Calculated properties

| crystal | functional | remark | result |
|---|---|---|---|
| single Mn atom on free-standing graphene with a six-atom vacancy (one ring removed) whose 6 edge atoms are substituted by O | HSE06+rVV10 on r2SCAN+rVV10 geometries | not checked against measurements | barrier to pass through the sheet from where it lands 1.13 eV |
| single Sc atom on free-standing ML 1H-NbS2 with one empty S column | r2SCAN+rVV10 on rev-vdW-DF2 geometries | not checked against measurements; a trap on the path costs more to leave; noisy, as this method makes the sheet falsely magnetic | barrier to pass through the sheet from where it lands 1.75 eV |
| Rh adatom on free-standing 1L 1H-MoS2 with a V_Mo + 3V_S defect complex of adjacent sites, cut from the upper face | r2SCAN+rVV10 | not checked against measurements; the top is a crossing of two electronic states; assumes that the spin changes freely; leaving the opening costs more | barrier to pass through the sheet from where it lands (from above) 0.15 eV; barrier to pass through the sheet from where it lands (from below) 0.10 eV |
| one Mo atom on free-standing monolayer 1H-MoTe2 with O in place of one Te of the upper face | HSE06+rVV10 on r2SCAN+rVV10 geometries | not checked against measurements; a trap on the path costs more to leave; from below, a trap on the path costs more to leave | barrier to pass through the sheet from where it lands (from above) 1.54 eV; barrier to pass through the sheet from where it lands (from below) 0.62 eV |
| single K atom on free-standing ML 1H-NbS2 with one empty S column | rev-vdW-DF2 | not checked against measurements | barrier to pass through the sheet from where it lands 4.02 eV |
| single Cr atom on freestanding pristine monolayer 1T-ZrS2 | r2SCAN+rVV10 | not checked against measurements; may not be converged; assumes that the spin changes freely | barrier to pass through the sheet from where it lands 3.16 eV |
| Ni single atom on pristine 1H-phase MoSe2 monolayer, free-standing | rev-vdW-DF2 on r2SCAN+rVV10 geometries | not checked against measurements | barrier to pass through the sheet from where it lands 1.44 eV |
| single Mo atom on freestanding pristine monolayer 1T-SnS2 | RPBE on r2SCAN+rVV10 geometries | not checked against measurements; a trap on the path costs more to leave; assumes that the spin changes freely | barrier to pass through the sheet from where it lands 1.13 eV |
| isolated Au atom on unsupported graphene with a carbon divacancy | HSE06+rVV10 on r2SCAN+rVV10 geometries | not checked against measurements; leaving the opening costs more | barrier to pass through the sheet from where it lands 0.00 eV |
| one Nb atom on free-standing monolayer h-BN with a divacancy | HSE06+rVV10 on r2SCAN+rVV10 geometries | not checked against measurements; leaving the opening costs more | barrier to pass through the sheet from where it lands 1.12 eV |
| single Na atom on freestanding pristine monolayer GaS | HSE06+rVV10 on r2SCAN+rVV10 geometries | not checked against measurements | barrier to pass through the sheet from where it lands 2.31 eV |
| one Pd atom on free-standing monolayer 1H-WSe2 with two neighbouring Se vacancies in the upper face | RPBE on r2SCAN+rVV10 geometries | not checked against measurements | barrier to pass through the sheet from where it lands (from above) 4.40 eV; barrier to pass through the sheet from where it lands (from below) 2.37 eV |
| Au adatom on a free-standing 1T-SnS2 monolayer with a nearest-neighbour S divacancy across the layer, one vacancy in the top and one in the bottom face | HSE06+rVV10 on r2SCAN+rVV10 geometries | not checked against measurements; leaving the opening costs more | barrier to pass through the sheet from where it lands 0.69 eV |
| one Al atom on free-standing pristine monolayer 1H-WSe2, at 4% biaxial tension | RPBE on r2SCAN+rVV10 geometries | not checked against measurements | barrier to pass through the sheet from where it lands 1.67 eV; barrier to pass through the sheet from its deepest site 1.34 eV |
| one Ni atom on free-standing monolayer 1H-MoS2 with Nb in place of one Mo | rev-vdW-DF2 on r2SCAN+rVV10 geometries | not checked against measurements; the path crosses beside the opening | barrier to pass through the sheet from where it lands 3.18 eV |
| Bi single atom on pristine 1H-phase WS2 monolayer, free-standing | rev-vdW-DF2 on r2SCAN+rVV10 geometries | not checked against measurements; assumes that the spin changes freely | barrier to pass through the sheet from where it lands 8.56 eV |
| single B atom on a pristine freestanding hexagonal SiO2 bilayer | rev-vdW-DF2 on r2SCAN+rVV10 geometries | r2SCAN+rVV10 missed the one such barrier measured; partly strain, at r2SCAN+rVV10's lattice constant | barrier to pass through the sheet from where it lands 0.22 eV; energy relative to the free atom (at the transition state for passing through) 0.00 eV; barrier to pass through the sheet from its deepest site 0.36 eV |
| Co single atom on pristine 1H-phase TaS2 monolayer, free-standing | RPBE on rev-vdW-DF2 geometries | not checked against measurements; assumes that the spin changes freely | barrier to pass through the sheet from where it lands 2.38 eV |
| Rh/1H-TaS2 monolayer with one upper-face S monovacancy (one Rh atom, no substrate) | rev-vdW-DF2 | not checked against measurements | barrier to pass through the sheet from where it lands (from above) 2.06 eV; barrier to pass through the sheet from where it lands (from below) 2.10 eV |
| Co adatom on a free-standing 1T-PtSe2 monolayer with a nearest-neighbour Se divacancy across the layer, one vacancy in the top and one in the bottom face | RPBE on r2SCAN+rVV10 geometries | not checked against measurements; leaving the opening costs more | barrier to pass through the sheet from where it lands 0.65 eV |
| one Ru atom on free-standing monolayer 1H-MoSe2 with two neighbouring empty Se columns | rev-vdW-DF2 on r2SCAN+rVV10 geometries | not checked against measurements; a trap on the path costs more to leave; leaving the opening costs more | barrier to pass through the sheet from where it lands 0.40 eV |
| one Cu atom on free-standing monolayer 1H-MoS2 with O in place of one S of the upper face | r2SCAN+rVV10 | not checked against measurements | barrier to pass through the sheet from where it lands (from above) 4.31 eV; barrier to pass through the sheet from where it lands (from below) 4.43 eV |
| isolated zirconium atom on a free-standing hexagonal BN monolayer with a single boron vacancy | rev-vdW-DF2 on r2SCAN+rVV10 geometries | not checked against measurements; leaving the opening costs more | barrier to pass through the sheet from where it lands 2.10 eV |
| one Fe atom on free-standing monolayer 1T-ZrS2 with one S vacancy in the upper face | HSE06+rVV10 on r2SCAN+rVV10 geometries | not checked against measurements | barrier to pass through the sheet from where it lands (from above) 1.62 eV; barrier to pass through the sheet from where it lands (from below) 1.90 eV |